copper (Cu) (Fm3̄m), (111) cleavage through a layer of substitutional Os on Cu sites, 4.52 Os atoms/nm² (1 per 4 primitive surface cells), charge-neutral supercell, cleaved between atomic layers 2.06 Å apart / r2SCAN+rVV10 on r2SCAN geometries (remark: not checked against measurements) / change in work of separation per Os solute atom vs. the undoped crystal, without surface relaxation 0.55 eV / critical stress σc for rigid cleavage, estimated at the r²SCAN peak-stress opening 27.9 GPa / peak traction change Δσ_max/σ_max,0 relative to the pure crystal (estimated at the r²SCAN peak opening) 15.9 %